Simulation summary

DFT-HSE06 gives the point defect Vac_Bi× (10-fold site) in Y-Rh-Bi compound YRh₂Bi₂ (Pmmn, orthorhombic) (calculated in a cell of 30 atoms) an average DOS within approximately ±0.4 eV of the Fermi level of 0.438 states/eV per atom.
PET-OMAD-S (machine-learned potential) gives the point defect Ag_Cu in stannite Cu₂CdGeSe₄ (1 out of 8) a substitution energy of 0.31 eV.
PET-OMat-S (machine-learned potential) gives the point defect Vac_Ga× (site 1 of 2) in InGa₃N₂As₂ (Cmm2, orthorhombic) (32-atom supercell, referenced to the pure elements) an E_f of 1.57 eV.
MS1 predicts that the point defect Pt_Y× in Y-Pt-Ag compound YPtAg₂ (I4/mmm, tetragonal) (calculated in a cell of 36 atoms) has an average DOS within approximately ±0.4 eV of the Fermi level of 0.384 states/eV per atom.
DFT-r2SCAN predicts that the (110) face of YRhGe (yttrium rhodium germanide) (Pnma, orthorhombic) (slab thickness = 3.6 Å) has a specific surface energy of 1.58 J m⁻².
DFT (LDA) predicts that the (010) surface of Ag3O4 (P21/c) (4.6 Å film) has an average DOS within approximately ±0.2 eV of the Fermi level of 0.859 states/eV per atom.
DFT-r2SCAN predicts that the point defect Ga_Ca in Ca₂Ru₂O₇ (calcium ruthenium oxide) (I4₁/amd, tetragonal) (1 out of 8) has an average DOS within approximately ±0.4 eV of the Fermi level of 0.535 states/eV per atom.
AM05 predicts that corundum-type V₂O₃ (R3̄c, rhombohedral) has an average DOS within approximately ±0.4 eV of the Fermi level of 0.826 states/eV per atom, a spin polarisation near the Fermi level of 48.46 % and a maximum local spin moment of 1.163 Bohr magnetons. Measurements on it find an ordered moment of 1.2 μB (for V).
DFT-PBEsol predicts that a (100)-oriented slab of Ba-Sr-Au compound BaSrAu₄ (thickness ≈ 7 Å, indexed as {11-20} in the underlying hexagonal cell, Ni substituted for the outermost Au) has a total magnetic moment per atom of 0.15 μB/atom.
MS1 predicts that the Fe-Pt-Ni compound FePt₂Ni (P4/mmm, tetragonal) has an average DOS within approximately ±0.4 eV of the Fermi level of 0.653 states/eV per atom, a spin polarisation near the Fermi level of -53.17 % and a maximum local spin moment of 3.386 Bohr magnetons.
TM predicts that the (112̄0) face of RbMgRhCl₆ (rubidium magnesium rhodium chloride) (P312, trigonal) (slab thickness = 12.5 Å) has an electron affinity of 5.45 eV.
DFT-PBEsol predicts that InAl₂GaP₂Sb₂ (P1, triclinic) (remark: doubtful) has a CBM effective mass of 0.18 m_e.